First-principles data

crystal, case, method, remark, result
amorphous In-Ga-Zn oxide (In:Ga:Zn = 1:3:6), "O atom (bonded to 1 In and 3 Zn; to 1 In, 1 Ga and 2 Zn without the defect; 3.96 Å from the defect) at an O vacancy (charge +2; the missing O was bonded to 1 Ga and 2 Zn; nearest metals Zn at 2.3 Å, Zn at 2.4 Å, Zn at 2.9 Å, Ga at 3.0 Å and Ga at 3.1 Å)", r²SCAN, such values missed their lab check; a learned potential made the glass; includes a lasting rearrangement of the glass, nuclear quadrupole coupling constant C_Q of ¹⁷O 1.02 MHz; EFG asymmetry parameter η 0.77
amorphous indium gallium zinc oxide with an atomic ratio of In:Ga:Zn = 1:4:1, "O atom (bonded to 1 In, 2 Ga and 1 Zn; to 1 In, 1 Ga and 1 Zn without the defect; 2.41 Å from the defect) at interstitial H (charge -1; as H on metal; nearest metals Zn at 1.7 Å, Zn at 1.7 Å, Ga at 2.6 Å, Ga at 3.1 Å and In at 3.3 Å)", HSE06 on r2SCAN geometries, such values missed their lab check; a learned potential made the glass; usually not the lowest form at this charge, nuclear quadrupole coupling constant C_Q of ¹⁷O 4.91 MHz
amorphous InGaZnO4 of low density (5.53 g/cm³), "O atom (bonded to 1 In and 2 Ga; 3.33 Å from the defect) at an O vacancy with one H 2.7 Å away (charge -1; as H on metal; the missing O was bonded to 2 In and 1 Zn; the metals nearest to the vacant site are Zn at 1.7 Å, In at 1.7 Å, In at 2.3 Å, Zn at 3.2 Å and In at 3.3 Å)", LAK on r2SCAN geometries, "such values missed their lab check; a learned potential made the glass; metals trap two of the electrons, and in HSE06 such forms are almost never as stable as charge +1", nuclear quadrupole coupling constant C_Q of ¹⁷O 5.11 MHz
amorphous Ga2O3, "O atom (bonded to 3 Ga at 1.84 to 1.90 Å) (the lower in coupling of 2 such), defect-free, quenched sample 6", LAK on r2SCAN geometries, such values missed their lab check; a learned potential made the glass, nuclear quadrupole coupling constant C_Q of ¹⁷O 4.32 MHz